When a vacuum-separated HfO<sub>2</sub> (110) slab containing 2 cation planes and constructed from the tetragonal structure (space group P42/nmc) (2 O removed from each face of the 26 Å² slab cell with 2 F added for each one, indexed using cell edges of 3.6, 3.6 and 5.2 Å) is calculated with r2SCAN+rVV10 (remark: not checked against measurements; the film left that phase as it relaxed, and what it became depends on the search), the mean effective coordination number CN_eff for cation plane 1 from the top surface and its counterpart from the bottom surface is 6.9.
When a vacuum-separated ZrO<sub>2</sub> (111) slab containing 5 cation planes and constructed from the cubic structure (space group Fm-3m) (pristine surface, fixed symmetry) is calculated with r2SCAN+rVV10 (remark: not checked against measurements; keeps its phase only while its symmetry is held), the mean effective coordination number CN_eff for cation plane 1 from the top surface and its counterpart from the bottom surface is 7.0, the mean effective coordination number CN_eff for cation plane 2 from the top surface and its counterpart from the bottom surface is 8.0 and the mean effective coordination number CN_eff for cation plane 3 from the top surface and its counterpart from the bottom surface is 8.0.
When a free-standing (100) film of 6 cation layers cut from monoclinic (P21/c) Hf0.5Zr0.5O2 (Hf and Zr in alternate planes, with 1 H2O taken up on each face per 27 Å² cell) is calculated with r2SCAN+rVV10 (remark: not checked against measurements), the mean effective coordination number CN_eff for cation plane 1 from the top surface and its counterpart from the bottom surface is 5.95, the mean effective coordination number CN_eff for cation plane 2 from the top surface and its counterpart from the bottom surface is 6.7 and the mean effective coordination number CN_eff for cation plane 3 from the top surface and its counterpart from the bottom surface is 6.8.